Simulation summary

We ran PBEsol on tetragonal TaTi4C5 in I4/m, tetragonal (remark: without LO-TO splitting) and found that its highest Γ-point phonon frequency is 706 cm⁻¹. We ran LDA on the point defect Cd_Zn in orthorhombic MgZnS2 in Pmn21, orthorhombic (1 of 16 replaced) (remark: doubtful: it includes the strain energy of another functional's geometry) and found that its substitution energy E_sub is 0.44 eV. When the point defect In_P× (site 1 of 4) in rhombohedral InAl3P4 in R3m, rhombohedral (32-atom host supercell, chemical potentials taken from the elemental phases) is calculated with PET-OMat-S (machine-learned potential), the energy of formation is 2.81 eV. When a neutral O vacancy (site 1 of 2) in Mg2PtGaO6 in R3 (40-atom cell, from the pure elements) is calculated with r²SCAN, the energy of formation is 2.31 eV. When the point defect V_Al× (site 1 of 5) in monoclinic Ag5Al7 in Pm, monoclinic (supercell of 24 atoms, under aluminum-rich conditions) is calculated with HSE06 (remark: doubtful: it includes the strain energy of another functional's geometry), the energy of formation is 0.54 eV. We ran vdW-DF-C09 on the point defect V_C× in orthorhombic CrMn2C in Cmcm, orthorhombic (24-atom host supercell, chemical potentials taken from the elemental phases) (remark: doubtful: it includes the strain energy of another functional's geometry) and found that its energy of formation is 1.06 eV. When VNi in P4/mmm is calculated with PBEsol, the formation energy from the elements is -0.21 eV/atom. When a (10-10) slab of hexagonal Mg3Pt2PdGa3 in P-62m, hexagonal (thickness t = 18.1 Å) is calculated with r²SCAN, the work function φ is 3.91 eV. When the point defect V_Al× (site 2 of 3) in trigonal In2GaAl3P6 in P3m1, trigonal (supercell size: 36 atoms) is calculated with PBEsol, the computed width of the largest electronic gap close to EF is 0.580 eV and the computed occupied-unoccupied gap is 0.000 eV. When tetragonal AgCu2Al2 in P4/mbm, tetragonal is calculated with BLYP, the electronic DOS in a window of about ±0.4 eV centered on the Fermi energy is 0.260 states/eV per atom. When a (110) slab of cubic NbVMo2 in Fm-3m, cubic (thickness t = 6.6 Å) is calculated with HISS+SOC, the work function φ is 4.77 eV. When tetragonal PuIr2Si2 in P4/nmm, tetragonal is calculated with PBEsol (remark: not the ground state), the electronic DOS in a window of about ±0.2 eV centered on the Fermi energy is 2.128 states/eV per atom, the spin polarization ratio near the Fermi energy is 76.89 % and the largest atomic spin magnetic moment is 4.764 μ_B. When orthorhombic Ag2HgSiSe2Te2 in Aem2, orthorhombic is calculated with r²SCAN, the median optical transition energy is 3.692 eV. We ran PBEsol on cubic Fr2RbLuF6 in Fm-3m, cubic and found that its conduction-band effective mass is 0.40 m₀. We ran LDA on a (11-20) slab of trigonal Sc2O in P-3m1, trigonal (thickness t = 6.4 Å) and found that its electronic DOS in a window of about ±0.2 eV centered on the Fermi energy is 1.133 states/eV per atom. When trigonal Hf3ZrC2Sn2 in P3m1, trigonal is calculated with PBEsol, the elastic constant C33 is 265.8 GPa, the elastic constant C44 is 102.6 GPa, the Voigt-Reuss-Hill Poisson ratio ν_VRH is 0.234, the polycrystalline longitudinal sound velocity is 5.034 km s⁻¹, the S-wave velocity of the polycrystalline material is 2.967 km s⁻¹ and the Debye characteristic temperature from elastic data is 379.9 K.